Computed values

Within HSE06, the (010) In₂GaAsSb₂ surface in Imm2 (film thickness 13.5 Å) is found to have an E_vac − E_VBM of 4.84 eV.
Within PBEsol, PdNiSi₄ in R3̄m is found to have a DOS within ~0.2 eV of E_F of 0.338 states/eV per atom.
Within PBEsol, a neutral O monovacancy (V_O) (next to 1 Ti and 1 Zr) in ordered PbZr₀.₅Ti₀.₅O₃ in Cm (calculated in a cell of 30 atoms) is found to have a calculated largest E_g near the Fermi energy of 1.371 eV and a calculated HOMO-LUMO energy gap ΔE_HL of 0.799 eV.
Within PBE, the (010) surface of Mg3ZnIn2 in P-62m (5.0 Å film) is found to have a mean NN distance of 2.988 angstrom, a height difference between the highest and lowest nuclei in the film of 3.388 angstrom and a minimum atomic pair distance r_min of 2.926 angstrom.